Simulation summary

Q: What does DFT (r2SCAN) give for n = 2 Ruddlesden–Popper Sr<sub>3</sub>Ti<sub>2</sub>O<sub>7</sub> (101) (terminated by a half-occupied layer of O over TiO, O and Sr)?
A: The half the trace of the surface stress tensor (tensile positive) is 0.9 N/m.

Q: What does DFT (r2SCAN) give for Heusler Pd<sub>2</sub>TiAl (111) (space group Fm-3m) (terminated by a half-occupied layer of Al over Pd)?
A: The half the trace of the surface stress tensor (tensile positive) is 1.5 N/m.

Q: What does DFT (r2SCAN) give for PuPd<sub>2</sub>Si<sub>2</sub> (101) (space group I4/mmm) (terminated by a half-occupied layer of Pu over Pd)?
A: The half the trace of the surface stress tensor (tensile positive) is 0.5 N/m.

Task: estimate the DFT (r2SCAN) result for ZrCr<sub>5</sub>P<sub>3</sub> (10-1) (space group P2<sub>1</sub>/m) (terminated by Zr over 2 Cr).
Answer: half the trace of the surface stress tensor (tensile positive) -0.6 N/m

Task: estimate the DFT (r2SCAN) result for the (100) surface of HoPt2 (space group Fd-3m) (ending in half a plane of Ho over 2 Pt).
Answer: half the trace of the surface stress tensor (tensile positive) 1.5 N/m

Q: What does DFT (r2SCAN) give for trigonal dititanium carbide (10-11) (space group R-3m) (terminated by Ti over C)?
A: The half the trace of the surface stress tensor (tensile positive) is 1.5 N/m.

Q: What does DFT (r2SCAN) give for gamma-trititanium pentaoxide (001) (terminated by a half-occupied layer of Ti over O, O, Ti and O)?
A: The half the trace of the surface stress tensor (tensile positive) is 0.2 N/m.

Q: What does DFT (r2SCAN) give for MgPd<sub>2</sub>Cu (110) (space group Fm-3m) (terminated by MgPd<sub>2</sub>Cu over MgPd<sub>2</sub>Cu)?
A: The half the trace of the surface stress tensor (tensile positive) is 1.5 N/m.